Crystal; Space group; Method; ΔE_f [eV atom⁻¹]
Y2Ca3Te3Se2; R3m, rhombohedral; DFT (r2SCAN); -1.94
Be7Co; Fm-3m, cubic; DFT (r2SCAN); -0.04